Relaxed structures from a DFT study of interstitial O near the interface of amorphous Al2O3 on monolayer MoS2

They can include metastable forms and reference structures, such as a clean host or a free molecule. Learned potentials proposed many of the starting structures, and made any amorphous part.

A periodic cell (Al60H8Mo16O95S32, charge -2), relaxed in r2SCAN+rVV10:
211
Lattice="12.6898 0 0 0 10.9897 0 0 0 19.6064" pbc="T T T"
S 0.651 7.112 1.382
S 3.811 1.623 1.505
S 6.985 1.612 1.526
S 10.152 1.609 1.532
S 2.206 4.37 1.522
S 5.402 4.368 1.506
S 8.566 4.361 1.522
S 11.732 4.401 1.539
S 3.819 7.119 1.496
S 6.995 7.122 1.517
S 10.166 7.11 1.542
S 2.198 9.859 1.542
S 5.398 9.865 1.517
S 8.581 9.854 1.535
S 0.597 1.634 1.611
S 11.721 9.846 1.576
Mo 2.174 6.244 3.044
Mo 2.232 0.748 3.087
Mo 5.389 0.706 3.076
Mo 8.568 0.696 3.091
Mo 11.724 0.717 3.12
Mo 10.129 3.441 3.087
Mo 0.626 3.481 3.105
Mo 3.824 3.451 3.068
Mo 6.976 3.451 3.077
Mo 5.412 6.191 3.065
Mo 8.552 6.18 3.082
Mo 11.839 6.273 3.079
Mo 0.625 8.815 3.086
Mo 3.818 8.94 3.062
Mo 10.145 8.934 3.111
Mo 6.985 8.951 3.082
S 3.817 1.632 4.637
S 6.972 1.619 4.641
S 2.236 4.403 4.621
S 5.392 4.369 4.63
S 8.558 4.36 4.643
S 11.727 4.419 4.619
S 3.815 7.107 4.612
S 6.979 7.116 4.638
S 2.207 9.851 4.595
S 5.384 9.861 4.631
S 0.631 1.642 4.658
S 10.143 1.624 4.659
S 0.713 7.101 4.678
S 10.149 7.097 4.657
S 11.753 9.846 4.666
S 8.562 9.856 4.66
O 1.042 7.067 6.165
H 1.996 10.738 6.575
H 8.249 7.034 6.768
H 8.767 1.591 6.941
H 3.12 2.328 7.325
O 11.301 3.504 7.315
O 2.164 2.659 7.388
O 2.187 10.966 7.5
O 11.523 6.506 7.712
O 8.444 6.936 7.715
O 10.467 9.141 7.715
O 12.214 0.671 7.825
O 9.262 1.557 7.764
O 4.668 2.103 7.807
O 0.65 8.969 7.946
Al 11.017 1.997 8.028
O 6.626 4.598 8.011
O 3.849 4.867 8.046
O 0.99 5.314 8.132
Al 0.655 7.143 8.072
Al 11.94 4.83 8.184
Al 10.16 7.527 8.193
Al 1.196 1.366 8.259
O 2.702 7.65 8.316
Al 11.894 9.911 8.253
Al 5.227 3.665 8.396
Al 2.223 4.14 8.399
O 4.563 9.978 8.387
Al 2.371 9.407 8.467
Al 7.074 6.12 8.61
O 5.584 7.191 8.564
Al 5.142 0.668 8.685
Al 3.921 6.491 8.73
O 6.795 1.146 9.162
O 0.401 2.754 9.277
Al 5.472 8.792 9.327
Al 8.546 1.473 9.426
O 2.222 1.141 9.704
O 10.591 1.958 9.783
O 11.489 4.733 9.909
O 10.035 7.192 9.901
O 0.14 7.304 9.921
O 2.657 3.834 10.084
O 11.941 9.972 10.053
O 9.249 0.025 10.187
O 5.253 3.482 10.206
O 2.077 9.692 10.246
O 7.522 6.217 10.328
O 6.815 9.383 10.254
O 4.785 0.617 10.493
O 3.699 6.208 10.498
Al 1.641 2.539 10.626
O 7.97 2.614 10.677
Al 11.75 3.079 10.671
Al 11.483 6.341 10.708
Al 10.995 0.29 10.803
O 4.569 8.64 10.838
Al 0.484 8.814 10.846
Al 3.059 0.182 10.928
Al 6.161 1.976 10.862
Al 3.982 4.514 11.102
Al 8.139 10.101 11.129
Al 8.889 7.133 11.315
O 12.397 1.224 11.412
Al 3.357 7.612 11.58
Al 5.55 9.988 11.726
O 0.519 3.339 11.829
Al 6.778 5.635 11.806
O 9.101 8.825 11.844
O 6.977 0.214 12.01
O 2.508 1.705 12.12
Al 8.797 3.155 12.098
O 10.537 3.459 12.07
O 10.178 6.188 12.091
O 1.69 7.934 12.085
O 5.251 5.023 12.347
O 12.519 5.738 12.264
O 11.995 8.452 12.326
O 3.836 10.386 12.398
O 10.497 10.832 12.533
O 5.785 2.327 12.636
O 2.849 4.402 12.61
O 7.648 4.341 12.696
O 7.697 6.816 12.755
Al 0.637 1.647 12.87
Al 10.481 9.118 13.024
Al 0.981 4.495 13.1
Al 10.914 4.916 13.076
Al 0.414 7.206 13.125
O 8.738 1.831 13.23
O 3.963 7.197 13.244
O 6.151 9.057 13.162
Al 7.004 1.281 13.624
Al 3.148 2.748 13.628
O 1.305 0.081 13.695
Al 10.249 1.091 13.72
Al 5.995 3.851 13.742
Al 3.049 10.845 13.837
Al 3.417 5.63 13.96
O 11.933 1.592 14.111
O 1.42 2.899 14.145
Al 8.078 5.73 14.101
O 1.557 5.913 14.136
Al 4.862 8.42 14.146
O 12.149 4.389 14.326
O 9.598 4.785 14.307
O 4.242 3.934 14.542
O 9.419 8.654 14.476
O 3.677 1.301 14.62
O 12.093 7.197 14.681
O 6.795 2.637 14.838
O 6.521 5.282 14.802
Al 7.445 9.172 14.752
O 6.899 10.929 14.806
O 3.611 9.529 14.898
O 11.642 9.803 14.938
Al 0.205 0.003 15.063
O 9.72 0.484 15.239
Al 12.54 2.864 15.4
O 5.986 8.284 15.485
Al 0.007 5.679 15.673
O 3.721 6.053 15.697
O 8.425 6.571 15.723
Al 10.065 7.175 15.783
Al 9.845 4.383 16.048
Al 12.504 8.418 16
Al 10.005 9.848 16.035
O 1.137 9.637 16.084
O 0.48 1.316 16.251
O 10.755 2.862 16.262
Al 4.05 1.444 16.365
Al 4.233 4.459 16.418
O 10.956 5.713 16.392
O 8.214 9.649 16.423
O 0.616 4.154 16.513
Al 2.847 9.566 16.486
Al 6.937 2.781 16.603
Al 7.015 5.523 16.58
Al 7.032 0.047 16.651
Al 9.801 1.437 16.713
O 0.946 7.011 16.65
O 3.267 2.96 16.771
O 8.264 4.152 16.784
O 10.859 8.383 16.781
O 5.69 1.331 16.88
O 5.809 4.122 17.034
Al 2.659 6.684 16.992
O 2.979 0.219 17.177
O 8.105 1.474 17.158
Al 5.536 8.113 17.179
O 3.611 8.198 17.311
O 10.531 0.032 17.494
Al 1.931 3.784 17.593
Al 1.341 0.809 17.68
O 6.266 6.676 17.66
O 5.923 9.811 17.691
O 2.908 5.192 17.873
H 11.297 10.859 18.078
H 5.481 10.21 18.451
O 1.481 2.374 18.568
O 0.338 10.728 18.559
H 0.561 10.233 19.35
H 1.046 2.347 19.45

A periodic cell (Al60H8Mo16O95S32, charge -2), relaxed in r2SCAN+rVV10:
211
Lattice="12.6898 0 0 0 10.9897 0 0 0 19.6064" pbc="T T T"
S 2.853 9.202 1.417
S 4.399 0.944 1.541
S 7.586 0.953 1.515
S 10.784 0.957 1.522
S 2.858 3.746 1.519
S 6.01 3.709 1.496
S 9.185 3.693 1.497
S 12.36 3.708 1.51
S 1.258 6.495 1.528
S 4.422 6.482 1.52
S 7.593 6.456 1.491
S 10.765 6.458 1.489
S 5.987 9.205 1.518
S 9.181 9.22 1.487
S 12.382 9.195 1.545
S 1.307 0.941 1.586
Mo 9.184 5.534 3.041
Mo 7.611 8.289 3.047
Mo 6.008 0.042 3.081
Mo 9.185 0.046 3.068
Mo 12.359 0.047 3.089
Mo 1.279 2.837 3.076
Mo 4.431 2.827 3.073
Mo 7.594 2.795 3.059
Mo 10.777 2.793 3.069
Mo 6.024 5.533 3.061
Mo 12.334 5.54 3.058
Mo 2.845 5.562 3.076
Mo 1.348 8.348 3.094
Mo 4.358 8.326 3.086
Mo 10.739 8.278 3.054
Mo 2.853 10.907 3.115
S 1.262 0.984 4.637
S 4.425 0.971 4.64
S 7.598 0.967 4.628
S 10.77 0.969 4.635
S 2.855 3.742 4.629
S 6.019 3.714 4.631
S 9.182 3.712 4.613
S 12.372 3.72 4.615
S 1.234 6.47 4.632
S 4.439 6.461 4.636
S 7.606 6.459 4.594
S 10.752 6.453 4.6
S 6.022 9.193 4.631
S 9.175 9.202 4.62
S 12.337 9.192 4.625
S 2.846 9.166 4.712
O 2.884 9.048 6.26
H 2.348 0.255 6.72
H 8.143 6.938 6.757
H 8.664 1.509 6.953
O 11.157 3.603 7.296
H 3.04 2.418 7.429
O 2.061 2.684 7.511
O 2.067 0.067 7.623
O 11.357 6.622 7.745
O 8.294 7.017 7.718
O 0.338 8.899 7.736
O 10.258 9.281 7.747
O 9.182 1.635 7.755
O 4.584 2.229 7.801
O 12.122 0.769 7.869
Al 10.913 2.088 8.005
O 6.447 4.74 8.002
Al 2.068 9.279 7.979
O 3.635 4.928 8.113
O 0.782 5.37 8.099
O 4.946 10.16 8.112
Al 11.727 4.929 8.185
Al 9.976 7.66 8.213
Al 11.727 10.007 8.228
Al 0.45 7.158 8.286
O 2.351 7.519 8.27
Al 1.093 1.423 8.421
Al 5.061 3.801 8.42
Al 1.988 4.17 8.517
Al 5.232 0.813 8.591
Al 6.899 6.245 8.626
O 5.398 7.302 8.56
Al 3.736 6.574 8.723
O 6.773 1.405 9.19
Al 5.46 8.957 9.225
O 0.362 2.891 9.353
Al 8.522 1.697 9.461
O 10.489 2.134 9.765
O 2.027 1.133 9.936
O 11.328 4.862 9.921
O 9.852 7.352 9.922
O 1.895 9.579 9.88
O 12.609 7.413 9.987
O 11.843 10.136 10.032
O 9.153 0.203 10.207
O 5.126 3.648 10.23
O 2.53 3.923 10.188
O 7.342 6.405 10.338
O 6.726 9.468 10.322
O 4.71 0.63 10.362
O 3.563 6.388 10.509
Al 3.05 10.821 10.539
O 4.312 8.961 10.624
O 7.91 2.861 10.683
Al 11.642 3.229 10.721
Al 10.887 0.449 10.829
Al 1.569 2.603 10.8
Al 11.255 6.459 10.752
Al 0.334 8.95 10.815
Al 6.11 2.184 10.859
Al 3.831 4.685 11.148
Al 8.033 10.291 11.151
Al 8.703 7.354 11.345
O 12.242 1.443 11.457
Al 3.198 7.845 11.506
Al 5.425 10.247 11.62
Al 6.599 5.846 11.821
O 6.855 0.463 11.947
O 0.373 3.543 11.898
O 8.996 9.029 11.891
O 1.524 8.159 12.034
Al 8.654 3.404 12.137
O 10.402 3.653 12.121
O 9.955 6.341 12.101
O 12.311 5.949 12.294
O 11.842 8.679 12.346
O 3.576 10.528 12.262
O 2.338 1.985 12.381
O 5.078 5.225 12.371
O 10.344 0.073 12.556
O 5.674 2.54 12.62
O 7.481 4.574 12.715
O 2.658 4.68 12.662
O 7.493 7.056 12.763
Al 0.438 1.909 12.962
Al 10.723 5.126 13.132
Al 0.243 7.434 13.137
O 5.939 9.346 13.087
Al 10.361 9.363 13.114
Al 0.794 4.75 13.15
O 3.8 7.478 13.186
O 8.56 2.07 13.254
Al 2.82 0.292 13.62
Al 6.839 1.522 13.632
O 1.055 0.335 13.728
Al 10.064 1.327 13.734
Al 2.911 3.058 13.753
Al 5.81 4.07 13.761
Al 3.239 5.93 13.947
Al 7.875 5.967 14.114
O 1.371 6.225 14.116
Al 4.609 8.794 14.065
O 11.716 1.865 14.158
O 1.193 3.212 14.277
O 9.39 5.014 14.347
O 11.941 4.661 14.393
O 9.198 8.893 14.509
O 3.489 1.58 14.649
O 4.067 4.197 14.578
O 11.852 7.423 14.694
O 6.698 0.178 14.792
O 6.325 5.51 14.808
Al 7.233 9.41 14.75
O 3.366 9.906 14.778
O 6.607 2.869 14.858
O 11.409 10.031 14.901
Al 12.674 0.233 15.097
O 9.506 0.72 15.248
O 5.727 8.566 15.413
Al 12.319 3.118 15.465
Al 12.423 5.925 15.745
O 3.498 6.309 15.692
O 8.196 6.821 15.734
Al 9.829 7.429 15.804
Al 12.274 8.652 16.001
Al 9.611 4.626 16.094
O 0.894 9.869 16.074
Al 9.759 10.091 16.059
O 0.236 1.547 16.298
O 10.524 3.109 16.308
Al 3.815 1.691 16.387
Al 4.011 4.721 16.432
Al 2.622 9.868 16.369
O 7.971 9.888 16.437
O 10.701 5.969 16.45
Al 6.796 0.297 16.646
Al 6.709 3.031 16.625
O 0.357 4.415 16.598
Al 6.784 5.775 16.585
Al 9.57 1.676 16.724
O 0.697 7.253 16.671
O 3.041 3.217 16.802
O 8.031 4.406 16.825
O 10.638 8.639 16.793
O 5.46 1.585 16.893
Al 2.425 6.954 16.968
O 5.584 4.378 17.054
Al 5.276 8.383 17.107
O 2.727 0.473 17.19
O 7.875 1.716 17.163
O 3.367 8.487 17.208
O 10.276 0.265 17.515
Al 1.71 4.04 17.619
O 6.011 6.957 17.616
Al 1.091 1.042 17.739
O 5.663 10.073 17.651
O 2.677 5.466 17.872
H 11.087 0.114 18.05
H 5.137 10.507 18.333
O 0.025 10.947 18.527
O 1.226 2.63 18.612
H 0.15 10.43 19.329
H 0.673 2.75 19.407

A periodic cell (Al60H8Mo16O95S32), relaxed in r2SCAN+rVV10:
211
Lattice="12.6898 0 0 0 10.9897 0 0 0 19.6064" pbc="T T T"
S 11.454 4.363 1.448
S 0.352 7.121 1.422
S 9.847 7.132 1.449
S 0.317 1.639 1.534
S 3.535 1.63 1.461
S 6.695 1.627 1.466
S 9.861 1.622 1.472
S 1.927 4.364 1.482
S 5.107 4.373 1.463
S 8.274 4.372 1.46
S 3.537 7.117 1.451
S 6.691 7.122 1.47
S 1.962 9.861 1.469
S 5.117 9.866 1.47
S 8.275 9.869 1.469
S 11.421 9.871 1.472
Mo 1.945 0.718 3.014
Mo 5.111 0.711 3.024
Mo 8.274 0.709 3.028
Mo 11.437 0.7 3.043
Mo 3.523 3.457 3.027
Mo 6.692 3.458 3.025
Mo 9.866 3.465 3.018
Mo 1.939 6.208 2.995
Mo 5.108 6.2 3.025
Mo 8.278 6.203 3.017
Mo 11.449 6.207 2.981
Mo 0.338 8.946 2.995
Mo 3.536 8.939 3.021
Mo 6.699 8.951 3.031
Mo 9.86 8.954 3.03
Mo 0.341 3.477 3.052
S 0.343 7.108 4.528
S 1.925 9.859 4.529
S 0.351 1.627 4.595
S 3.526 1.621 4.573
S 6.691 1.628 4.587
S 9.858 1.637 4.584
S 1.94 4.397 4.585
S 5.106 4.37 4.588
S 8.281 4.374 4.582
S 11.439 4.412 4.563
S 3.514 7.112 4.579
S 6.695 7.115 4.586
S 9.876 7.115 4.566
S 11.462 9.85 4.585
S 5.108 9.868 4.586
S 8.28 9.869 4.594
H 2.082 10.575 6.55
H 8.357 6.935 6.769
O 0.819 8.257 6.754
H 9.177 2.034 7.107
H 3.259 2.336 7.279
O 2.286 2.631 7.327
O 11.384 3.539 7.32
O 2.376 10.883 7.424
O 11.6 6.566 7.713
O 8.519 6.9 7.723
O 10.531 9.158 7.661
O 12.379 0.662 7.822
O 4.759 2.047 7.777
O 9.547 1.667 7.916
O 6.663 4.566 8.024
O 1.078 5.333 8.044
O 0.779 9.074 8.041
O 3.865 4.804 8.112
Al 12 4.909 8.119
Al 1.404 1.289 8.181
Al 11.361 2.095 8.236
Al 0.797 7.128 8.212
Al 10.222 7.558 8.198
Al 11.898 9.969 8.258
Al 5.264 3.621 8.405
O 2.775 7.635 8.384
Al 2.207 4.05 8.457
Al 2.711 9.434 8.536
O 4.611 9.901 8.476
Al 7.144 6.079 8.629
O 5.644 7.143 8.604
Al 5.213 0.637 8.709
Al 3.976 6.432 8.779
O 6.878 1.088 9.138
O 0.512 2.748 9.147
Al 8.591 1.431 9.413
Al 5.596 8.722 9.412
O 2.399 1.111 9.644
O 11.584 4.861 9.865
O 10.11 7.275 9.915
O 10.928 1.966 9.996
O 0.264 7.34 9.953
O 12.036 9.933 10.022
O 9.411 0.071 10.191
O 5.269 3.398 10.202
O 2.621 3.76 10.153
O 7.622 6.214 10.334
O 6.952 9.357 10.277
O 2.219 9.688 10.266
O 4.899 0.574 10.515
O 3.736 6.163 10.535
Al 1.596 2.371 10.625
O 8.051 2.599 10.656
Al 11.758 3.349 10.74
Al 11.555 6.456 10.743
Al 11.265 0.322 10.853
Al 6.234 1.949 10.877
O 4.705 8.574 10.923
Al 0.625 8.858 10.892
Al 3.166 0.194 10.98
Al 4.002 4.449 11.11
Al 8.287 10.133 11.123
Al 8.957 7.191 11.345
O 0.233 0.92 11.389
Al 3.466 7.557 11.646
O 0.503 3.259 11.833
Al 6.854 5.638 11.805
Al 5.674 9.966 11.782
O 9.214 8.872 11.898
O 7.095 0.198 12.024
O 2.643 1.693 12.139
Al 8.851 3.156 12.093
O 10.56 3.588 12.074
O 10.272 6.278 12.113
O 1.802 7.934 12.123
O 12.599 5.727 12.246
O 5.336 4.977 12.3
O 12.1 8.445 12.31
O 3.959 10.383 12.443
O 10.685 10.869 12.525
O 5.899 2.303 12.643
O 2.896 4.396 12.642
O 7.726 4.348 12.712
O 7.758 6.829 12.76
Al 0.794 1.56 12.922
Al 1.028 4.454 13.091
Al 10.968 5.003 13.12
Al 0.504 7.19 13.131
Al 10.619 9.149 13.078
O 8.847 1.835 13.228
O 6.244 9.041 13.222
O 4.046 7.146 13.333
Al 7.108 1.271 13.646
Al 3.237 2.728 13.623
Al 10.346 1.087 13.732
Al 6.107 3.844 13.709
O 1.452 0.056 13.802
Al 3.188 10.841 13.895
Al 3.417 5.61 14.026
O 12.032 1.581 14.084
O 1.504 2.88 14.137
Al 8.122 5.771 14.134
O 1.59 5.899 14.145
Al 4.945 8.404 14.195
O 12.208 4.379 14.314
O 9.662 4.864 14.337
O 4.356 3.909 14.501
O 9.497 8.662 14.505
O 3.773 1.318 14.675
O 12.135 7.173 14.662
O 6.899 2.645 14.845
O 6.571 5.283 14.83
Al 7.517 9.163 14.785
O 6.978 10.929 14.831
O 11.738 9.766 14.882
O 3.689 9.508 14.951
Al 0.287 10.966 15.102
O 9.809 0.456 15.234
Al 12.619 2.858 15.389
O 6.057 8.263 15.533
Al 0.087 5.669 15.671
O 3.674 5.898 15.825
O 8.472 6.607 15.756
Al 10.136 7.164 15.789
Al 12.572 8.393 15.989
Al 9.938 4.381 16.056
Al 10.058 9.827 16.05
O 10.829 2.848 16.233
O 1.171 9.65 16.199
O 0.526 1.314 16.258
Al 4.445 4.361 16.274
Al 4.114 1.459 16.429
O 11.038 5.71 16.414
O 0.705 4.14 16.485
Al 2.905 9.546 16.527
O 8.277 9.648 16.458
Al 7.053 2.78 16.611
Al 7.116 5.538 16.622
O 0.998 7.025 16.628
Al 7.097 0.045 16.675
Al 9.884 1.424 16.703
O 3.381 3.032 16.833
O 8.366 4.161 16.801
O 10.938 8.382 16.781
O 5.767 1.342 16.908
O 5.934 4.113 17.073
Al 2.67 6.641 17.127
O 3.035 0.221 17.214
O 8.194 1.467 17.164
Al 5.598 8.103 17.224
O 3.665 8.167 17.346
O 10.607 0.022 17.494
Al 1.994 3.842 17.63
Al 1.383 0.803 17.684
O 6.34 6.67 17.711
O 5.977 9.813 17.718
H 11.384 10.873 18.072
O 2.664 5.306 18.21
H 5.477 10.245 18.421
O 1.537 2.377 18.558
O 0.349 10.832 18.669
H 0.578 9.986 19.055
H 0.995 2.383 19.37

A periodic cell (Al60H8Mo16O95S32), relaxed in r2SCAN+rVV10:
211
Lattice="12.6898 0 0 0 10.9897 0 0 0 19.6064" pbc="T T T"
S 3.744 1.62 1.545
S 6.913 1.618 1.546
S 10.086 1.617 1.55
S 5.328 4.36 1.543
S 8.499 4.363 1.54
S 11.682 4.365 1.538
S 0.575 7.116 1.526
S 3.753 7.104 1.533
S 6.913 7.11 1.544
S 10.076 7.121 1.537
S 2.167 9.856 1.55
S 5.333 9.859 1.542
S 8.497 9.86 1.544
S 0.547 1.629 1.62
S 2.152 4.362 1.566
S 11.643 9.857 1.562
Mo 2.164 0.705 3.107
Mo 5.328 0.699 3.103
Mo 8.497 0.699 3.103
Mo 11.659 0.693 3.121
Mo 3.746 3.448 3.112
Mo 6.916 3.45 3.106
Mo 0.567 3.471 3.136
Mo 10.091 3.46 3.101
Mo 2.161 6.204 3.095
Mo 5.329 6.188 3.101
Mo 8.501 6.192 3.097
Mo 11.674 6.205 3.081
Mo 0.557 8.94 3.092
Mo 3.758 8.93 3.096
Mo 6.917 8.945 3.103
Mo 10.076 8.944 3.113
S 11.665 4.404 4.648
S 0.567 7.113 4.65
S 2.157 9.836 4.625
S 0.566 1.618 4.677
S 3.747 1.611 4.66
S 6.912 1.617 4.666
S 10.082 1.628 4.655
S 2.166 4.389 4.672
S 5.332 4.361 4.667
S 8.504 4.365 4.665
S 3.748 7.106 4.66
S 6.915 7.11 4.657
S 10.089 7.109 4.652
S 11.67 9.848 4.67
S 5.33 9.856 4.661
S 8.494 9.861 4.672
H 2.094 10.792 6.545
H 8.273 6.989 6.776
H 8.745 1.542 6.987
O 11.265 3.43 7.257
H 3.195 2.311 7.367
O 2.229 2.66 7.381
O 2.187 0.005 7.49
O 11.533 6.453 7.71
O 8.502 6.876 7.71
O 10.501 9.086 7.664
O 12.239 0.624 7.811
O 9.285 1.468 7.776
O 4.736 2.09 7.763
O 2.395 6.972 7.94
O 0.644 8.835 7.896
Al 11.019 1.936 8.024
O 6.736 4.536 8.006
O 3.966 4.843 8.008
O 0.937 5.213 8.011
O 3.313 8.184 8.023
Al 1.197 1.413 8.248
Al 11.912 4.719 8.17
Al 0.527 7.026 8.244
Al 10.165 7.498 8.205
Al 11.896 9.872 8.246
O 5.03 10.017 8.212
Al 2.312 4.182 8.326
Al 5.314 3.634 8.383
Al 2.204 9.514 8.47
Al 5.308 0.68 8.64
Al 7.16 6.052 8.641
O 5.712 7.139 8.582
Al 4.03 6.499 8.655
O 6.88 1.241 9.193
O 0.372 2.74 9.249
Al 5.616 8.791 9.285
Al 8.626 1.503 9.482
O 2.22 1.147 9.687
O 10.589 1.954 9.774
O 11.479 4.706 9.895
O 10.072 7.206 9.915
O 2.651 3.887 10.033
O 0.141 7.271 9.98
O 11.968 9.941 10.035
O 9.288 0.012 10.214
O 5.259 3.482 10.188
O 2.053 9.694 10.221
O 7.609 6.191 10.348
O 6.905 9.321 10.336
O 4.831 0.604 10.438
O 3.704 6.266 10.418
Al 1.658 2.575 10.588
O 8.024 2.652 10.719
Al 11.747 3.051 10.686
Al 11.464 6.293 10.74
Al 11.017 0.255 10.823
O 4.588 8.688 10.758
Al 3.114 0.225 10.909
Al 6.209 2.005 10.854
Al 0.49 8.807 10.904
Al 3.998 4.558 11.056
Al 8.201 10.096 11.195
Al 8.921 7.162 11.35
O 12.405 1.222 11.396
Al 3.412 7.644 11.558
Al 5.593 9.991 11.693
O 0.536 3.34 11.801
Al 6.817 5.66 11.812
O 9.183 8.831 11.909
O 7.012 0.227 12.018
O 2.545 1.729 12.079
O 10.565 3.451 12.097
O 10.18 6.16 12.093
O 1.728 7.93 12.068
Al 8.82 3.18 12.151
O 5.277 5.052 12.289
O 12.525 5.734 12.255
O 12.04 8.47 12.349
O 3.855 10.401 12.372
O 5.807 2.336 12.62
O 2.861 4.438 12.575
O 10.526 10.848 12.552
O 7.655 4.362 12.735
Al 0.656 1.655 12.849
O 7.715 6.839 12.78
Al 0.992 4.497 13.081
Al 10.926 4.917 13.102
Al 0.444 7.196 13.124
Al 10.558 9.152 13.121
O 3.982 7.203 13.248
O 6.158 9.075 13.157
O 8.752 1.849 13.273
Al 7.013 1.282 13.628
Al 3.173 2.753 13.572
O 1.327 0.096 13.678
Al 10.268 1.111 13.731
Al 6.035 3.861 13.698
Al 3.072 10.865 13.819
Al 3.387 5.654 13.958
O 11.959 1.599 14.103
O 1.449 2.913 14.109
Al 8.074 5.747 14.13
O 1.557 5.935 14.11
Al 4.874 8.446 14.137
O 12.167 4.393 14.324
O 9.605 4.802 14.324
O 4.285 3.934 14.46
O 9.425 8.661 14.524
O 3.685 1.326 14.615
O 12.077 7.184 14.662
O 6.789 2.649 14.838
O 6.505 5.293 14.828
Al 7.452 9.175 14.765
O 6.912 10.934 14.815
O 3.602 9.537 14.88
O 11.665 9.782 14.861
Al 0.204 0.023 15.035
O 9.759 0.473 15.249
Al 12.567 2.877 15.394
O 5.984 8.281 15.481
Al 0.011 5.686 15.679
O 8.431 6.58 15.75
O 3.637 5.942 15.766
Al 10.077 7.181 15.793
Al 12.514 8.421 15.963
Al 9.87 4.387 16.058
O 1.113 9.682 16.135
Al 9.988 9.844 16.059
O 0.488 1.327 16.234
Al 4.383 4.392 16.232
O 10.775 2.864 16.259
Al 4.05 1.477 16.366
O 10.969 5.722 16.411
O 0.647 4.162 16.489
Al 2.844 9.57 16.466
O 8.206 9.657 16.453
Al 6.973 2.788 16.601
Al 7.049 5.542 16.613
O 0.942 7.049 16.613
Al 7.029 0.058 16.656
Al 9.82 1.443 16.712
O 3.322 3.05 16.775
O 8.293 4.158 16.798
O 10.887 8.404 16.777
O 5.693 1.349 16.885
O 5.858 4.128 17.062
Al 2.624 6.662 17.073
O 2.99 0.234 17.168
O 8.122 1.476 17.156
Al 5.533 8.121 17.177
O 3.605 8.196 17.294
O 10.542 0.039 17.514
Al 1.958 3.856 17.605
Al 1.345 0.816 17.657
O 6.282 6.698 17.681
O 5.906 9.829 17.687
H 11.315 10.888 18.09
O 2.645 5.323 18.157
H 5.353 10.281 18.332
O 1.517 2.389 18.539
O 0.363 10.842 18.691
H 0.584 9.971 19.021
H 1.06 2.375 19.401
